Simulation summary

At the MACE-MPA-0 (machine-learned potential) level, a (11-20)-oriented PbCd$_{2}$STe$_{2}$ surface (space group P3m1) (7.0-Å-thick slab) shows a surface energy of 0.2 J/m^2.
At the r²SCAN level, a (110)-oriented Co$_{3}$Al surface (space group Fm-3m) (5.9-Å-thick slab) shows a DOS within ~0.2 eV of E$_{F}$ of 0.673 states/eV per atom, an electron spin polarization in an energy window around E$_{F}$ of -37.59 % and a largest on-site spin moment of 2.139 μ_B.
According to GGA-PBEsol, Pd$_{4}$SnPb (space group Pmn2$_{1}$) has a density of 12.23 g/cm^3, an avg. NN distance r$_{NN}$ of 2.714 angstrom, a cell parameter a of 4.195 angstrom, a b-axis lattice constant of 5.791 angstrom, a length of lattice vector c of 8.399 angstrom and an average bond length from Sn to its 10 closest atoms of 2.799 angstrom.
According to HSE12s, a (10-10)-oriented Ni$_{6}$Ge$_{2}$Si surface (space group P-62m) (5.6-Å-thick slab) has a DOS within ~0.2 eV of E$_{F}$ of 0.251 states/eV per atom.
According to HSE, a (110)-oriented barium vanadium trisulfide surface (space group Cmc2$_{1}$) (23.0-Å-thick slab) (remark: doubtful) has an IP of 4.4 eV.
At the GGA-PBEsol level, the neutral point defect P$_\text{i}$ in ordered InP$_{0.25}$As$_{0.25}$Sb$_{0.5}$ (space group I-42m) (pure-element reservoirs, 32-atom supercell) (remark: doubtful: it includes the strain energy of another functional's geometry) shows a formation energy of 2.0 eV.
According to HSE06+D3(BJ), the neutral point defect Vac$_\text{Zr}$ in ZrPt$_{2}$Se$_{4}$Te$_{2}$ (space group P3m1) (pure-element reservoirs, 36-atom supercell) (remark: doubtful: it includes the strain energy of another functional's geometry) has a formation energy of 5.5 eV.
According to LDA, the point defect P$_\text{N}$ (site 5 of 7) in Hf$_{3}$Zr$_{3}$TiN$_{7}$ (space group I4mm) (14.3% P substitution) has a DOS within ~0.4 eV of E$_{F}$ of 0.360 states/eV per atom.
At the GGA-PBEsol level, CoCu$_{6}$ (space group R-3m) shows a magnetization M of 0.2 μB/atom.
According to r2SCAN+rVV10, Zr4VCN4 (space group I4mm) has a DOS within ~0.2 eV of E$_{F}$ of 0.411 states/eV per atom, an electron spin polarization in an energy window around E$_{F}$ of 42.84 % and a largest on-site spin moment of 1.827 μ_B.
At the r²SCAN level, a (010)-oriented ordered Mg$_{0.25}$Cd$_{0.75}$S$_{0.25}$Se$_{0.75}$ surface (space group Cm) (4.2-Å-thick slab) shows a calculated minimum direct band gap of 2.840 eV.
At the r²SCAN level, a neutral Ta vacancy in TaCoSi (space group Pnma) (24-atom cell) shows an average outward breathing displacement of the defect's nearest neighbours of -0.044 angstrom and a largest atomic shift in the host crystal of 0.167 angstrom.
At the HSE level, a neutral Sc vacancy (12-fold site) in Sc5InAl2 (space group I4/mcm) (32-atom cell) shows a DOS within ~0.4 eV of E$_{F}$ of 0.695 states/eV per atom.
According to PET-OMat-S (machine-learned potential), the neutral point defect Mg$_\text{i}$ in Mg$_{3}$Zn$_{4}$S$_{5}$Se$_{2}$ (space group R3m) (pure-element reservoirs, 42-atom supercell) has a formation energy of 1.5 eV.
At the HSE level, Ag substituting for Cu in NaTl3Cu4Te2O12 (space group C2/m) (1 in 8) (remark: not the ground state; doubtful: the cells may be in different spin or electronic states, so their differences needn't come from the stated change) shows a net spin magnetisation per cell of 6 μ_B.
According to HSE, ScRh$_{2}$Si (space group I4/mmm) has a DOS within ~0.4 eV of E$_{F}$ of 0.218 states/eV per atom.